First-principles data

r²SCAN predicts that V6GaAl2 (P-1) has an energy above the hull (EAH) of 97 meV per atom.

r²SCAN predicts that In14 Sb1 Sn1 (Amm2) has an energy above the hull (EAH) of 60 meV per atom.

r²SCAN+rVV10 gives Co1 Dy6 Te2 (P-62m) an energy above the hull (EAH) of 10 meV per atom.

r²SCAN predicts that Al5 V6 Zn1 (Immm) has an energy above the hull (EAH) of 10 meV per atom.

r²SCAN+rVV10 gives ordered SnTe0.5Se0.5 (R-3m) an energy above the hull (EAH) of 28 meV per atom.

r²SCAN predicts that H6 Mn1 Rb3 (Fm-3m) has an energy above the hull (EAH) of 19 meV per atom.

r²SCAN+rVV10 gives Cs2Na2USe4 (C2/m) an energy above the hull (EAH) of 34 meV per atom.

r²SCAN predicts that In5 Sn1 (R32) has an energy above the hull (EAH) of 69 meV per atom.

r²SCAN+U+rVV10 predicts that Cl6 Co1 Fr2 (Fm-3m) has an energy above the hull (EAH) of 71 meV per atom, a volumetric mass density of 4.44 g/cc and a SOC-corrected formation energy of -1.350 eV per atom.

r²SCAN predicts that BaIn11 (I41/amd) has an energy above the hull (EAH) of 63 meV per atom.

r²SCAN+rVV10 predicts that As1 Se2 Sr4 (Cmcm) has an energy above the hull (EAH) of 83 meV per atom, a crystal binding energy relative to isolated atoms of 4.09 eV per atom and a volumetric mass density of 4.20 g/cc.

r²SCAN+U predicts that Ni3Mn2V(PO4)6 (P1) has an energy above the hull (EAH) of 118 meV per atom and a volumetric mass density of 3.56 g/cc.

r²SCAN gives ordered Ta0.2Nb0.8Mn (P4/mmm) an energy above the hull (EAH) of 50 meV per atom.

r²SCAN gives C3 Mo2 Sm2 (C2/m) an energy above the hull (EAH) of 12 meV per atom.

r²SCAN predicts that Mn3 Nb2 Ni1 (R-3m) has an energy above the hull (EAH) of 38 meV per atom.

r²SCAN+U predicts that Ca2CoRuO6 (P-1) has an energy above the hull (EAH) of 35 meV per atom and a volumetric mass density of 4.96 g/cc.

r²SCAN gives Ba5 Ge2 Sb1 (I4/mcm) an energy above the hull (EAH) of 6 meV per atom, a crystal binding energy relative to isolated atoms of 3.43 eV per atom and a SOC-corrected formation energy of -0.867 eV per atom.

r²SCAN predicts that La3CoGa2 (C2/c) has an energy above the hull (EAH) of 53 meV per atom, a crystal binding energy relative to isolated atoms of 4.13 eV per atom, a density of states at the Fermi energy of 0.77 per eV per atom, a bare linear specific-heat coefficient γb of 10.98 mJ/(mol K²) and a volumetric mass density of 6.60 g/cc.

r²SCAN gives ordered Cr2In0.5Ga0.5C (P-6m2) an energy above the hull (EAH) of 9 meV per atom.

r²SCAN gives In6 Mg1 Sn1 (P4/mmm) an energy above the hull (EAH) of 63 meV per atom.

r²SCAN+rVV10 gives Ba3NS (C2/c) an energy above the hull (EAH) of 85 meV per atom, a crystal binding energy relative to isolated atoms of 4.19 eV per atom and a volumetric mass density of 4.50 g/cc.

r²SCAN+rVV10 gives Ba6AgN3 (P-1) an energy above the hull (EAH) of 32 meV per atom, a crystal binding energy relative to isolated atoms of 3.66 eV per atom, a density of states at the Fermi energy of 0.23 per eV per atom, a bare linear specific-heat coefficient γb of 5.3 mJ/(mol K²) and a volumetric mass density of 5.03 g/cc.

r²SCAN predicts that Ti2Mo4Si5 (Ibam) has an energy above the hull (EAH) of 14 meV per atom.

r²SCAN predicts that As4 La2 Ni3 Ru1 (P-4m2) has an energy above the hull (EAH) of 47 meV per atom.

r²SCAN+rVV10 predicts that Br5 K6 (C2/m) has an energy above the hull (EAH) of 36 meV per atom, a crystal binding energy relative to isolated atoms of 2.94 eV per atom and a volumetric mass density of 2.50 g/cc.

r²SCAN+rVV10 gives Ba5 Bi2 P1 (Pnma) an energy above the hull (EAH) of 0.0 meV per atom, a crystal binding energy relative to isolated atoms of 3.66 eV per atom, a volumetric mass density of 5.75 g/cc and a SOC-corrected formation energy of -1.174 eV per atom.

r²SCAN+rVV10 predicts that Ba2 Np1 Se4 (Pbam) has an energy above the hull (EAH) of 8 meV per atom.

r²SCAN+rVV10 predicts that C13H9N4S3 (P-1) has an energy above the hull (EAH) of 262 meV per atom, a crystal binding energy relative to isolated atoms of 5.07 eV per atom and a volumetric mass density of 1.72 g/cc.

r²SCAN gives ordered Ba0.5Sr0.5In0.5Ga0.5 (F-43m) an energy above the hull (EAH) of 102 meV per atom, a crystal binding energy relative to isolated atoms of 2.71 eV per atom, a density of states at the Fermi energy of 0.06 per eV per atom, a bare linear specific-heat coefficient γb of 0.30 mJ/(mol K²) and a volumetric mass density of 4.91 g/cc.

r²SCAN predicts that Fe1 In3 (P42/mnm) has an energy above the hull (EAH) of 69 meV per atom.

r²SCAN+rVV10 gives Ba3O2Cl (C2/m) an energy above the hull (EAH) of 55 meV per atom, a crystal binding energy relative to isolated atoms of 4.89 eV per atom and a volumetric mass density of 4.17 g/cc.

r²SCAN predicts that In8 Se1 (I4/mmm) has an energy above the hull (EAH) of 114 meV per atom.